First-principles data

## Ba1 Cu2 Se3 (P2_1/m, No. 11)
r2SCAN results
⟨q_Bader⟩(Ba): 1.47 e
⟨q_Bader⟩(Cu): 0.45 e
⟨q_Bader⟩(Se): -0.79 e

## YIn3Te6 (P21/m)
r2SCAN+rVV10 results
mean atomic volume: 31 Å³/atom

## Ga1 Ni2 Sb1 Ti2 (I-42d, No. 122)
r2SCAN results
⟨q_Bader⟩(Ti): 1.42 e
⟨q_Bader⟩(Ni): -1.09 e
⟨q_Bader⟩(Ga): -0.21 e
⟨q_Bader⟩(Sb): -0.46 e

## Ag3 Te4 V1 (P-43m, No. 215)
r2SCAN+rVV10 results
calculated change in the smallest direct energy gap per unit volumetric strain: -1.48 eV
bulk modulus (K): 21.9 GPa

## Ga1 H4 K1 (Pnma, No. 62)
r2SCAN results
bulk modulus B: 13 GPa

## Ge1 S1 Sc2 (R-3m, No. 166)
r2SCAN results
remark: metallic, and in good metals electrons carry most of the heat
κ_e (Wiedemann–Franz, 300 K): 28 W m-1 K-1
bulk/shear modulus ratio: 1.66
longitudinal speed of sound: 6.09 km/s
transverse elastic wave velocity v_t: 3.52 km/s
average elastic wave velocity v_m: 3.91 km/s
T_D: 433 K
glass limit of κ_lat: 1.0 W m-1 K-1

## HfWMn2 (Fm-3m)
r2SCAN results
density of states at the Fermi energy: 0.27 per eV per atom

## Au8 Zr1 (I4/mmm, No. 139)
r2SCAN results
imaginary part of the interband dielectric function at 0.5 eV: 106
imaginary part of the interband dielectric function at 0.75 eV: 62
imaginary part of the interband dielectric function at 1 eV: 46
imaginary part of the interband dielectric function at 1.25 eV: 28
imaginary part of the interband dielectric function at 1.5 eV: 18
imaginary part of the interband dielectric function at 2 eV: 9.8

## Ga8 Mo2 W1 (C2/m, No. 12)
r2SCAN results
density of states at the Fermi level with spin-orbit coupling: 0.06 per eV per atom

## Ag1 Br4 Co1 Tl1 (I-4, No. 82)
r2SCAN+U+rVV10 results
magnitude of the Co spin magnetic moment with spin-orbit coupling: 2.62 μB
net spin moment μ_S from a spin-orbit calculation: 3.00 μB per formula unit

## Pb3 S2 Se1 (C2/c, No. 15)
r2SCAN+rVV10 results
d_NN(Pb–S): 2.94 Å
d_NN(Pb–Se): 3.03 Å

## cubic Na3SbS4
r2SCAN results
d_NN(Sb–S): 2.35 Å
d_NN(Na–S): 2.94 Å